Q: What does DFT (PBE) give for Fe5PtNi4 (space group Pmmm, no. 47)?
A: The lowest optical phonon at the zone centre (negative if imaginary) is 48.72 cm⁻¹.

Q: What does PET-MAD-S 1.6 (machine-learned potential) give for Cs4RbF5 (space group C2/m, no. 12)?
A: The lowest optical phonon at the zone centre (negative if imaginary) is 43.94 cm⁻¹.

Q: What does DFT (PBEsol) give for W6Mo (space group C2/m, no. 12)?
A: The lowest optical phonon at the zone centre (negative if imaginary) is 100.8 cm⁻¹.

Task: estimate the PET-OMat-S+D3(BJ) (machine-learned potential) result for In3Se2S (space group Cm).
Answer: lowest optical phonon at the zone centre (negative if imaginary) 35.25 cm⁻¹

Q: What does DFT (PBE) give for MnCo3 (space group Pmmm, no. 47)?
A: The lowest optical phonon at the zone centre (negative if imaginary) is 158.0 cm⁻¹.

Task: estimate the MACE-MPA-0 (machine-learned potential) result for AuSbTe2 (space group R3m, no. 160).
Answer: lowest optical phonon at the zone centre (negative if imaginary) 43.61 cm⁻¹

Task: estimate the PET-OMat-S (machine-learned potential) result for Ni2GeSi (space group Pmn21, no. 31).
Answer: lowest optical phonon at the zone centre (negative if imaginary) 122.8 cm⁻¹

Task: estimate the SevenNet-0 (machine-learned potential) result for Ti3Nb3Bi2 (space group R32, no. 155).
Answer: lowest optical phonon at the zone centre (negative if imaginary) 65.77 cm⁻¹

Task: estimate the PET-OMat-S (machine-learned potential) result for TaVN (space group P4/nmm, no. 129).
Answer: lowest optical phonon at the zone centre (negative if imaginary) 92.04 cm⁻¹

Q: What does SevenNet-l3i5 (machine-learned potential) give for WMo2Ge4Si2 (space group C2/m, no. 12)?
A: The lowest optical phonon at the zone centre (negative if imaginary) is 98.44 cm⁻¹.

Q: What does DFT (r2SCAN) give for YNbO4 (space group P21)?
A: The lowest optical phonon at the zone centre (negative if imaginary) is 100.2 cm⁻¹.

Task: estimate the DFT (PBEsol) result for TaNbP2 (space group Pc, no. 7).
Answer: lowest optical phonon at the zone centre (negative if imaginary) 136.3 cm⁻¹